Simulation summary

CaF6Rb2Zn (space group Fm-3m), point defect O(F), 1 in 24 by SevenNet-0 (machine-learned potential) → substitution energy 3.73 eV
Co3MoSi5 (space group I-4m2), point defect Ni(Co) (next to 8 Si), 1 in 12 by DFT (PBEsol) → substitution energy 0.06 eV
AsLa2Pt3 (space group Fmmm), point defect Zn(As), 1 in 6 by r²SCAN+D3(BJ)-ATM → substitution energy 1.66 eV
Ba2TiO4 (space group P21/c), Rh substituting for Ti, 1 in 4 by GAM (remark: doubtful: it includes the strain energy of another functional's geometry) → substitution energy 8.51 eV
tetragonal CuO2Sr, point defect Zn(Cu), 1 in 8 by HSE06 hybrid DFT (remark: doubtful) → substitution energy -1.40 eV
hexagonal Mn3Sn, point defect In(Sn), 1 in 6 by DFT-LDA (remark: doubtful: it includes the strain energy of another functional's geometry) → substitution energy -1.33 eV
CdZnS2 (space group I-4m2), Se substituting for S (next to 2 Cd and 2 Zn), 1 in 16 by HSE06 hybrid DFT → substitution energy 0.17 eV
Fe4Ni3Pt (space group P4/mmm), point defect Pd(Ni) (site 1 of 3), 1 in 12 by DFT (PBEsol) → substitution energy 0.17 eV
CaGeSr (space group P31m), point defect La(Sr), 1 in 9 by r2SCAN meta-GGA → substitution energy 0.23 eV
Ca6Pd5 (space group C2/m), Cu substituting for Pd (site 1 of 3), 1 in 15 by SOGGA → substitution energy 1.23 eV
TiW6 (space group R-3m), Sc substituting for Ti, 1 in 4 by optB88-vdW (remark: doubtful: it includes the strain energy of another functional's geometry) → substitution energy 0.98 eV
AgAlMg2Te4 (space group I-42m), point defect Ti(Al), 1 in 5 by r2SCAN meta-GGA → substitution energy 0.22 eV